DFT results

the gas-phase reaction GaCl2(NiPr2) → GaCl2 + NiPr2 / PBE0-D3(BJ) / R(Ga-N_LG) in the reactant, LG = leaving group: 1.790 Å / total Wiberg-Mayer bond order to the leaving ligand: 1.02 / compliance-based force constant of the bond that breaks: 402 N/m / Bader charge of the leaving ligand in the reactant: -0.44 e / electronic bond dissociation energy without fragment relaxation: 323 kJ mol⁻¹
the gas-phase reaction GaMe3(NHMe2) → GaMe3 + HNMe2 / PBE0-D3(BJ) / R(Ga-N_LG) in the reactant, LG = leaving group: 2.177 Å / total Wiberg-Mayer bond order to the leaving ligand: 0.39 / compliance-based force constant of the bond that breaks: 73 N/m / Bader charge of the leaving ligand in the reactant: 0.11 e / electronic bond dissociation energy without fragment relaxation: 109 kJ mol⁻¹
gas-phase reaction GaCl3(NHMe2) → GaCl3 + HNMe2 / PBE0-D3(BJ) / R(Ga-N_LG) in the reactant, LG = leaving group: 2.049 Å / total Wiberg-Mayer bond order to the leaving ligand: 0.45 / compliance-based force constant of the bond that breaks: 136 N/m / Bader charge of the leaving ligand in the reactant: 0.17 e / electronic bond dissociation energy without fragment relaxation: 201 kJ mol⁻¹
gas-phase reaction GaCl2(NEtMe) → GaCl2 + NEtMe / PBE0-D3(BJ) / R(Ga-N_LG) in the reactant, LG = leaving group: 1.786 Å / total Wiberg-Mayer bond order to the leaving ligand: 1.00 / compliance-based force constant of the bond that breaks: 414 N/m / Bader charge of the leaving ligand in the reactant: -0.46 e / electronic bond dissociation energy without fragment relaxation: 316 kJ mol⁻¹
gas-phase reaction GaEt3(NCMe) → GaEt3 + MeCN, NCMe: acetonitrile / PBE0-D3(BJ) / R(Ga-N_LG) in the reactant, LG = leaving group: 2.229 Å / total Wiberg-Mayer bond order to the leaving ligand: 0.37 / compliance-based force constant of the bond that breaks: 36 N/m / Bader charge of the leaving ligand in the reactant: 0.05 e / electronic bond dissociation energy without fragment relaxation: 60 kJ mol⁻¹
gas-phase reaction GaMe3(NH3) → GaMe3 + NH3 / PBE0-D3(BJ) / R(Ga-N_LG) in the reactant, LG = leaving group: 2.189 Å / total Wiberg-Mayer bond order to the leaving ligand: 0.38 / compliance-based force constant of the bond that breaks: 66 N/m / Bader charge of the leaving ligand in the reactant: 0.10 e / electronic bond dissociation energy without fragment relaxation: 87 kJ mol⁻¹